Calculated properties

compound	space group	case	method	work function [eV]
WMoN2(11-20) surface	P63/mmc, no. 194	7.2 Å film	PW91	4.24